DFT results

Crystal	Case	Method	Remark	Result
SiBCN (amorphous, 8 at% H, model formula Si28B24N54C8H10)	reaction B-C + HF → B-F + H-C of one molecule with one B-C bond, at one 1.55 Å bond picked for a low transition state, with the attacked B bonded to 2 N and 1 C, and the leaving C to 3 B and 1 Si at angles of 93°, 99° and 105° to the bond	rev-vdW-DF2 on r²SCAN+rVV10 geometries	the same calculation in r2SCAN+rVV10 missed its lab check on reaction energies; the glass is a bond-switching model; this glass's gap and easiest reactions may be those of defects	product-state energy with the free molecule plus empty glass as the zero of energy (negative = more stable) -0.47 eV
perovskite modification of LaErO3	stress-free, space group Pnma, pseudocubic axes a ≤ b ≤ c	LDA	the same calculation in PBEsol on the r2SCAN+rVV10 structure missed its lab check	aa component of the electronic dielectric tensor 4.77; electronic dielectric constant ε∞ along b 4.77; high-frequency dielectric constant along c 4.52
fluorinated m-HfO2(-111) slab with F coverage of 18.3 nm⁻²	one impact of a neutral 25 eV Ar atom, incident along the normal, aimed at a point 0.1 Å from the middle of the widest gap between the top atoms, on a line that passes 1.73 Å from F 1.0 Å above the top and 1.85 Å from F 0.3 Å above the top, slab at 0 K, depths below the host's highest atom, negative above it	r²SCAN molecular dynamics	one trajectory, not a mean	increase in potential energy at t = 1.2 fs -0.03 eV; increase in potential energy at t = 7.1 fs -0.01 eV; increase in potential energy at t = 13 fs 0.38 eV; increase in potential energy at t = 19.1 fs 2.18 eV; increase in potential energy at t = 25.6 fs 9.34 eV; increase in potential energy at t = 30.4 fs 17.91 eV
AlHMe2 adsorbed on amorphous SiO2 with 4.1 OH per nm²	coverage 0.69 per nm², intact	rev-vdW-DF2//r²SCAN+rVV10	the same calculation in r2SCAN+rVV10 missed its lab check; one small patch, and a learned potential made the glass; counts from the monomer, though the vapour can be largely dimers; the surface is metastable, as it has a lower form; at best metastable, as a reacted form is lower in r2SCAN+rVV10	E_slab+ads − E_slab − E_ads,free -1.18 eV
individual molybdenum adatom on a two-monolayer pseudomorphic cobalt film on Cu(111)	-	r²SCAN+rVV10	not checked against measurements; the added element's arrangement is assumed	lowest-barrier direction's hop activation energy 0.259 eV
Si–N bond cleavage in Si(CH3)2(NH2)-NHSiH3 (a cluster model of SiCN) by H3PO4 in aqueous solution	3 further explicit waters, etchant at 1 mol/L, associative path	PBE0-D3(BJ)/SMD//B3LYP-D4	this method missed its lab check	Gibbs free energy of association of the separated reactants into the reactant complex at 25 °C -25.2 kJ mol⁻¹; ΔG‡(TS1) vs. separated reactants (Si–O formation, 25 °C) 11.8 kJ mol⁻¹; free energy of intermediate 1 (adduct) at 25 °C with respect to the separated reactants -13.8 kJ mol⁻¹; Gibbs energy ΔG of transition state 2 (transfer of hydrogen) relative to the infinitely separated reactants at 25 °C -8.0 kJ mol⁻¹; G(INT2, adduct) − G(separated reactants) at 25 °C -37.1 kJ mol⁻¹; Gibbs free energy of TS3 (Si-N bond cleavage) relative to the separated reactants at 25 °C -28.7 kJ mol⁻¹
CH3CH2SH on clean Mo(110)	coverage 0.89 per nm², intact	rev-vdW-DF2	at best metastable, as a reacted form is lower in r2SCAN+rVV10	shortest bond length between an S atom of the adsorbate and an Mo atom of the surface 2.44 Å
amorphous InGaZnO4 quenched at 270 K/ps	Zn atom (neighbours O at 2.06, 2.08, 2.26 and 2.31 Å; H at 1.67 Å; nearest metal Zn at 3.14 Å; 1.67 Å from the defect) at an O vacancy holding two H (charge 0; as two H on metals; the missing O was bonded to 2 In and 2 Zn; nearest metals Zn at 1.8 Å, Zn at 2.0 Å, In at 2.2 Å, Ga at 3.4 Å and Ga at 3.5 Å)	HSE06 on r²SCAN geometries	such values missed their lab check; a learned potential made the glass; includes a lasting rearrangement of the glass	⁶⁷Zn quadrupolar coupling constant C_Q -19.4 MHz; asymmetry parameter η of the electric field gradient tensor 0.38
Al2O3/Al0.25Ga0.75N(0001) stack	Al atom (bonded to 3 O at 1.75 to 1.85 Å and 1 Al at 2.66 Å; 1.7 Å from the defect's centre; 4.6 Å into the amorphous Al2O3 from the interface at the Ga face (0001) of Al0.25Ga0.75N) at an O vacancy (charge 0; 4.8 Å into the amorphous Al2O3 from the interface at the Ga face (0001) of Al0.25Ga0.75N) in a stack	r²SCAN ΔSCF on HSE06 geometries	atoms' shifts narrowly missed their lab check; one small model of the interface; the glass has partly ordered; atoms move off their sites; the frozen core made Al's shifts 12% off in test molecules; includes this model's interface dipole	Al 2p core-level shift (CLS) from the mean binding energy inside the Al0.25Ga0.75N in the absence of the defect 0.19 eV
bilayer of H-WSTe (S-W-Te from the bottom) on WSe2 in AbA BcB stacking	sites lettered from the bottom, anions in capitals, strained to a common lattice	optB86b-vdW	not checked against measurements; sensitive to the choice of valence shells	interlayer separation measured between the facing planes of atoms 3.049 Å
Mg+Nb co-substituted rocksalt GaN (cation-site fractions: 8.33% Mg, 4.17% Nb)	stress-free, one quasi-random Ga42Mg4Nb2N48 cell	r²SCAN	the same calculation in r2SCAN+rVV10 missed its lab check	relative energy (wurtzite phase = 0) 771.6 meV per formula unit
one Fe atom on free-standing monolayer 1H-MoS2 with two neighbouring empty S columns	-	r²SCAN+rVV10	this method missed its lab check	depth of the deepest binding site below the free-atom energy (positive if bound) 4.25 eV; ETS (through-sheet penetration, free atom = 0) -2.42 eV; energy relative to bulk Fe at its deepest site 0.64 eV; ETS for penetration vs. bulk Fe 2.46 eV; energy at the most stable site relative to an adatom on the pristine sheet -2.17 eV; ΔETS for passing through the sheet (ref. adatom on pristine sheet) -0.35 eV
single-layer SnS sheet with the SnS-type lattice	at +4% strain along the armchair axis with the other axis held, in a form with the polar displacement turned along the zigzag axis, on the polar form's lattice	r²SCAN+rVV10	not checked against measurements	E − E_polar 224.57 meV per 4-atom cell
the Ni vacancy on Ni/Si-terminated δ-Ni2Si(001)	ideal cut, lowest-energy termination	PBEsol	the same calculation in r2SCAN missed its lab check on pure metals' adatoms; a lower form of the defect may exist; this ideal face wouldn't be stable in equilibrium	migration energy barrier in the [010] direction 0.86 eV; sum of formation and migration energies for diffusion along [010], stoichiometric composition at 300 °C 1.32 eV
gaseous Ta(NH2)4	name: tetraamidotantalum	ωB97M-V//ωB97X-D3(BJ)	-	cation energy change on optimisation from the neutral molecule's geometry -0.67 eV
(benzene)(1,3-cyclohexadiene)ruthenium adsorbed on hydroxylated α-Al2O3(0001), with 15.3 bridging OH per nm²	coverage 0.73 per nm², intact	ωB97M-V//r²SCAN+rVV10	not checked against measurements	E_slab+ads − E_slab − E_ads,free -0.94 eV
β-Si3N4(0001) with 6.0 NH2 and 6.0 NH per nm²	band of the antisymmetric N-H stretch of weakly hydrogen-bonded NH2 bonded to Si (4 modes per cell) at the reacting site before the step N-H* + Hf(MeCp)2Me(OMe) → N-Hf(MeCp)2(OMe)* + CH4, 1.5 nm² cell	r²SCAN+rVV10	not checked against measurements	IR intensity per cell with the field normal to the surface 15 km/mol
clean TiN(100)	surface Ti atom (bonded to 5 N, and to 2 C of the adsorbate; 0.1 Å below the adsorbate-free surface's top heavy atom) beside intact adsorbed benzaldehyde, coverage 0.86 per nm²	PBEsol ΔSCF on r²SCAN+rVV10 geometries	its lab check passed, but had no case like this	titanium 2p3/2 core-electron binding energy shift (ΔCEBE) from the same level in the substrate 0.14 eV
borophosphosilicate glass with three B and two P to 14 Si (modelled as Si28B6P4O75)	reaction P-O + H2 → P-H + H-O of one molecule with one P-O bond, at one 1.56 Å bond picked for a low transition state, with the attacked P bonded to 4 O, and the leaving O to 1 P and 1 Si at an angle of 152° to the bond	transition-state theory on r²SCAN+rVV10	not checked against measurements; the glass is a bond-switching model; other bonds change too; the highest of 3 saddles; the H passes by way of another atom; rough, as the saddle's unstable mode wasn't resolved; a higher saddle may lie on the way; no tunnelling or back reaction	base-10 logarithm of the ZPE-inclusive rate prefactor in s⁻¹ at 25 °C 12.2; log₁₀ of the elementary-step rate constant in s⁻¹ once the molecule has reached the bond, at 400 °C 2.1; common logarithm of the rate per bond in s⁻¹ at sorption equilibrium with 1 bar of gas at 400 °C -7.0; base-10 logarithm of the ZPE-inclusive rate prefactor in s⁻¹ at 400 °C 12.2; log₁₀ of the elementary-step rate constant in s⁻¹ once the molecule has reached the bond, at 900 °C 6.3; common logarithm of the rate per bond in s⁻¹ at sorption equilibrium with 1 bar of gas at 900 °C -1.4
β-ZrF4(100) with one additional formula unit of ZrF4	ligand transfer F* + Hhfac → hfac* + HF, which hands hfac to the added Zr atom (originally bonded to 6 F), 1.54 nm² cell	HSE06-D3(BJ)//r²SCAN+rVV10	not checked against measurements	adsorption energy before reaction (negative if bound) -1.05 eV; overall reaction energy, separated reactants to separated products -0.50 eV; reaction energy from the separated reactants to the adsorbed products, before desorption -0.05 eV
reaction Ru(cymene)(chd)(g) + 5/2 CH3OH(g) → Ru(s) + 8 C2H4(g) + 5/2 CO(g)	chd: 1,3-cyclohexadiene, cymene: p-cymene	RPBE//rev-vdW-DF2	this method missed its lab check, putting depositions too far uphill	reaction energy (electronic) 4.64 eV; reaction free energy at 200 °C with each gas at 1 bar -1.68 eV; reaction free energy at 300 °C with each gas at 1 bar -2.84 eV; reaction free energy at 400 °C with each gas at 1 bar -4.00 eV
gaseous Mo(C2H4)(CO)2	name: dicarbonyl(ethylene)molybdenum	binary-encounter-Bethe (BEB) theory on Hartree-Fock orbitals with an ωB97M-V threshold	not checked against measurements; Hartree-Fock's electronic state may differ from DFT's	Maxwellian-averaged ionization rate coefficient at an electron temperature of 2 eV 1.2e-15 m³/s; Maxwellian-averaged ionization rate coefficient at an electron temperature of 3 eV 6.2e-15 m³/s; Maxwellian-averaged ionization rate coefficient at an electron temperature of 5 eV 3e-14 m³/s; Maxwellian-averaged ionization rate coefficient at an electron temperature of 10 eV 1.3e-13 m³/s
surface reaction CH3NCH(ads) → CH3NC(ads) + H(ads) on the Mo/N-terminated (001) plane of β-Mo2N	-	harmonic transition-state theory on rev-vdW-DF2	this method missed its lab check on barriers	log₁₀ of the forward rate constant kf (s⁻¹) at 200 °C 9.0; log₁₀ of the forward rate constant kf (s⁻¹) at 300 °C 9.8; log₁₀ of the forward rate constant kf (s⁻¹) at 400 °C 10.3; log10(k_rev/s⁻¹) at 300 °C, per site at unit coverages 8.0
the gas-phase reaction S(OiPr)2 → SH(OiPr) + Me2CO	-	CCSD(T)//PBE0-D3(BJ)	not checked against measurements	enthalpy of reaction at 298 K 5.0 kJ mol⁻¹